First-principles data

SevenNet-0+D3(BJ) (machine-learned potential) run on SrAgI2Br (space group C2) finished: cell volume per atom = 35 Å³ per atom
r2SCAN+D3(BJ) run on GaBrI2 (space group P-1) (remark: without LO-TO splitting) finished: maximum zone-center phonon frequency (no LO-TO splitting) = 297 1/cm
evGW0@r2SCAN run on ordered PbZn1.5Cd0.5O3 (space group C2) finished: computed band-gap energy = 2.4 eV
r²SCAN run on tetragonal silver thiogallate, ε_[110] = -1.2%, uniaxial finished: min. optical phonon freq. at Γ (imag. as negative) = 33.88 1/cm
HSE run on CdZn6O7 (space group R3m) finished: computed band-gap energy = 1.6 eV
r²SCAN run on Lu3Y2GaN6 (space group P-6m2) finished: ε(0) = 39
LDA run on Ca2AuAg (space group P4/mmm) finished: cell volume per atom = 22 Å³ per atom
SevenNet-l3i5 (machine-learned potential) run on ordered In0.2Ga0.6Al0.2N (space group R3m) finished: cell volume per atom = 12 Å³ per atom